Task: estimate the r2SCAN molecular dynamics result for one impact of a neutral 25 eV Ar atom on β-Si3N4(0001) (clean, reconstructed surface) (incident along the normal, aimed at a point 0.1 Å from the middle of the widest gap between the top atoms, on a line that passes 0.24 Å from N 1.7 Å below the top and 1.54 Å from Si 1.9 Å below the top, slab at 0 K, depths below the host's highest atom, negative above it) (remark: one trajectory, not a mean).
Answer: distance from the projectile to the nearest atom at 1.2 fs 3.39 Å, distance from the projectile to the nearest atom at 7.1 fs 2.74 Å, distance from the projectile to the nearest atom at 13.1 fs 2.13 Å, distance from the projectile to the nearest atom at 20 fs 1.74 Å, distance from the projectile to the nearest atom at 21.6 fs 1.75 Å and distance from the projectile to the nearest atom at 34.4 fs 1.90 Å